| Crystal | Symmetry | System | Theory | Remark | Conduction band minimum below the vacuum level [eV] |
|---|---|---|---|---|---|
| SnPtS2Se2 | Pm | sheet, 3 layers | HSE06 | doubtful | 5.36 |
| InAl2P2As | Imm2 | (010) surface, 12.0 Å film | r²SCAN+D3(BJ) | - | 4.40 |
| (110)-oriented GeSiO₄ surface | C222₁, #20 | 15.2 Å thick layer | PBE | - | 4.11 |
| niningerite (MgS) | - | (110) slab, 9.2 Å thick layer | r²SCAN+D3(BJ) | - | 3.12 |